Crystal & Space group & Method & Remark & Structural energy difference relative to the Pm form [meV/atom] \\
\hline
rhombohedral TaNbCN & R3m & DFT (r2SCAN) & doubtful: it includes the strain energy of another functional's geometry & -52.06 \\